According to r2SCAN, BaRhIrGa2 [P4/nmm] has an EFG tensor eigenvalue Vzz for Ba of -2.20 ×10²¹ V/m², an asymmetry parameter of the electric field gradient at Ba of 0.00, an absolute value of eQV_zz/h at the barium nucleus of 12.6 MHz, a highest NQR transition frequency for Ba of 6.28 MHz, an EFG tensor eigenvalue Vzz for Rh of 8.43 ×10²¹ V/m² and an asymmetry parameter of the electric field gradient at Rh of 0.00.

At the r2SCAN level, CoSiTa4 [I422] shows an EFG tensor eigenvalue Vzz for Ta of -11.2 ×10²¹ V/m², an asymmetry parameter of the electric field gradient at Ta of 0.14, an absolute value of eQV_zz/h at the tantalum nucleus of 859 MHz, a highest NQR transition frequency for Ta of 184 MHz, an EFG tensor eigenvalue Vzz for Co of 1.75 ×10²¹ V/m² and an asymmetry parameter of the electric field gradient at Co of 0.00.

At the r2SCAN level, C2GeNb4S [P-6m2] shows an EFG tensor eigenvalue Vzz for Ge of -12.6 ×10²¹ V/m², an asymmetry parameter of the electric field gradient at Ge of 0.00, an absolute value of eQV_zz/h at the germanium nucleus of 59.9 MHz, a highest NQR transition frequency for Ge of 9.98 MHz, an EFG tensor eigenvalue Vzz for C of 0.31 ×10²¹ V/m² and an asymmetry parameter of the electric field gradient at C of 0.00.

At the r2SCAN level, AgAsSe2 [P4mm] shows an EFG tensor eigenvalue Vzz for Ag of -0.93 ×10²¹ V/m², an asymmetry parameter of the electric field gradient at Ag of 0.00, an EFG tensor eigenvalue Vzz for As of -9.21 ×10²¹ V/m², an asymmetry parameter of the electric field gradient at As of 0.00, an absolute value of eQV_zz/h at the arsenic nucleus of 69.2 MHz and a highest NQR transition frequency for As of 34.6 MHz.

According to r2SCAN, CaP2Pt [P2/m] has an EFG tensor eigenvalue Vzz for Ca of 1.89 ×10²¹ V/m², an asymmetry parameter of the electric field gradient at Ca of 0.61, an absolute value of eQV_zz/h at the calcium nucleus of 1.87 MHz, a highest NQR transition frequency for Ca of 0.385 MHz, an EFG tensor eigenvalue Vzz for P of 7.14 ×10²¹ V/m² and an asymmetry parameter of the electric field gradient at P of 0.37.

At the r2SCAN+rVV10 level, Ba2F2MnTe2 [P-4m2] shows an EFG tensor eigenvalue Vzz for Ba of 4.89 ×10²¹ V/m², an asymmetry parameter of the electric field gradient at Ba of 0.52, an absolute value of eQV_zz/h at the barium nucleus of 27.9 MHz, a highest NQR transition frequency for Ba of 14.6 MHz, an EFG tensor eigenvalue Vzz for Mn of 0.43 ×10²¹ V/m² and an asymmetry parameter of the electric field gradient at Mn of 0.00.

At the r2SCAN level, WRu3 [Pm-3m] shows an EFG tensor eigenvalue Vzz for W of 0.00 ×10²¹ V/m², an EFG tensor eigenvalue Vzz for Ru of 0.74 ×10²¹ V/m², an asymmetry parameter of the electric field gradient at Ru of 0.00, an absolute value of eQV_zz/h at the ruthenium nucleus of 8.18 MHz and a highest NQR transition frequency for Ru of 2.45 MHz.

According to r2SCAN+rVV10, O7PuSTe [P21/c] has an EFG tensor eigenvalue Vzz for Te of -52.3 ×10²¹ V/m², an asymmetry parameter of the electric field gradient at Te of 0.21, an EFG tensor eigenvalue Vzz for S of 2.56 ×10²¹ V/m², an asymmetry parameter of the electric field gradient at S of 0.85, an absolute value of eQV_zz/h at the sulfur nucleus of 4.30 MHz and a highest NQR transition frequency for S of 2.39 MHz.

According to r2SCAN+rVV10, CuPuRbSeTe2 [P21/m] has an EFG tensor eigenvalue Vzz for Rb of -2.26 ×10²¹ V/m², an asymmetry parameter of the electric field gradient at Rb of 0.15, an absolute value of eQV_zz/h at the rubidium nucleus of 7.30 MHz, a highest NQR transition frequency for Rb of 3.66 MHz, an EFG tensor eigenvalue Vzz for Cu of -2.26 ×10²¹ V/m² and an asymmetry parameter of the electric field gradient at Cu of 0.55.

At the r2SCAN+U+rVV10 level, Cl6Cu2Pu [P21/c] shows an EFG tensor eigenvalue Vzz for Cu of -1.71 ×10²¹ V/m², an asymmetry parameter of the electric field gradient at Cu of 0.74, an absolute value of eQV_zz/h at the copper nucleus of 9.09 MHz and a highest NQR transition frequency for Cu of 4.95 MHz.

At the r2SCAN level, Rb2CaF4 [I4/mmm] shows an EFG tensor eigenvalue Vzz for Rb of -3.12 ×10²¹ V/m², an asymmetry parameter of the electric field gradient at Rb of 0.00, an absolute value of eQV_zz/h at the rubidium nucleus of 10.1 MHz, a highest NQR transition frequency for Rb of 5.03 MHz, an EFG tensor eigenvalue Vzz for Ca of -0.037 ×10²¹ V/m² and an asymmetry parameter of the electric field gradient at Ca of 0.00.

According to r2SCAN, Li2LaAtO6 [R-3] has an EFG tensor eigenvalue Vzz for Li of 0.168 ×10²¹ V/m², an asymmetry parameter of the electric field gradient at Li of 0.00, an absolute value of eQV_zz/h at the lithium nucleus of 0.163 MHz, a highest NQR transition frequency for Li of 0.081 MHz, an EFG tensor eigenvalue Vzz for La of -19.0 ×10²¹ V/m² and an asymmetry parameter of the electric field gradient at La of 0.00.